Simulation summary

formula; space group; system; functional; result
CsAlSb4; Pnma; -; r2SCAN+rVV10; "shear modulus of elasticity 17 GPa; elastic modulus 41 GPa"
CsTaI6; C2/c; -; r2SCAN+rVV10; bulk modulus 14 GPa
B1 lutetium monoselenide; -; -; r2SCAN; bulk modulus 93 GPa
Sr2SiSb4; I-42d, No. 122; -; r2SCAN; bulk modulus 33 GPa
Pt3Ge2Te; Pnma; (031) surface; r2SCAN+rVV10; surface energy per unit area 0.94 J m-2
BaLa2Au2ZnSb4; I-42d; -; r2SCAN+rVV10; "density ρ 8.37 g/cm^3; energy above the convex hull of competing phases 75 meV per atom; E_coh per atom 4.06 eV per atom"
ThSiC2; I-42d; -; r2SCAN; bulk modulus 167 GPa
Sr2NbVO6; I4/m, No. 87; -; r2SCAN+U; magnetization M 0.00 μ_B/atom
SrPb2; P-3m1, No. 164; -; r2SCAN; calculated energy band gap 0.00 eV
CsZn2As2; I4/mmm; (211) surface; r2SCAN; work function 3.96 eV
UW4C4; I4/m; -; r2SCAN; calculated energy band gap 0.00 eV
Zr7Cu10; Cmce; -; r2SCAN; "shear modulus of elasticity 46 GPa; elastic modulus 123 GPa"